First-principles data

| formula | space group | system | theory | remark | result |
|---|---|---|---|---|---|
| amorphous 1:3:2 indium-gallium-zinc oxide | - | H atom (of a hydroxyl; nearest O at 0.968 and 2.25 Å; its O has Ga at 1.88 Å (which has 5 O), In at 2.59 Å (6 O)) at interstitial H (charge +1; as a hydroxyl; nearest metals Ga at 2.4 Å, Zn at 2.6 Å, In at 3.0 Å, Ga at 3.1 Å and Zn at 3.3 Å) | HSE06 on r2SCAN geometries | such values missed their lab check, which had only other elements; a learned potential made the glass | ²H QCC (C_Q) 0.295 MHz; asymmetry parameter η of the electric field gradient tensor 0.09 |
| SiC | #186 | Ga on Si's site at the C core of the Frank partial of vacancy type, 4H, 1/4[0001] Burgers vector, ⟨11-20⟩ line, (0001) fault, lowest core configuration found, one defect per 12.3 Å of dislocation line | DFT (r2SCAN) | this method missed its lab check in Si; the clean core has a lower form, which was corrected for | Eb to the dislocation (q = -1, Eb > 0 attractive) 0.85 eV; Eb to the dislocation (q = 0, Eb > 0 attractive) 1.98 eV |
| amorphous SiO2 with 4.1 OH per nm² | - | band of the Si-O stretch of OH bonded to Si (the lower in wavenumber of 2 such; one mode per cell) at the reacting site after the step O-H* + SiMe2(NMe2)2 → O-SiMe(NMe2)2* + CH4, 1.5 nm² cell | rev-vdW-DF2 | one small patch, and a learned potential made the glass; the product may have lower forms | average length of the stretching bonds 1.638 angstrom |
| H/Si(111) at a coverage of one H on every top-layer Si atom | - | etch step (*Si)2SiBr2 + HBr(g) → (*Si)SiBr3 + *SiH (HBr breaking the Si-Si back bond; once the site has reacted with 1 HBr), supercell cross-section 1.15 nm² | rev-vdW-DF2//r2SCAN+rVV10 | not checked against measurements; other bonds change too | energy of reaction (infinitely separated reactants to product) 1.11 eV |